DFT results

DFT (r2SCAN) predicts that Mg2GeO4 [Fd-3m] (at 300 K) has a third- to second-order force ratio F_3/F_2 in percent at classical thermal displacements of 15, a four-phonon scattering as a percentage of all scattering of heat-carrying phonons of 2 and a percentage contribution of tunneling to thermal conductivity of 2.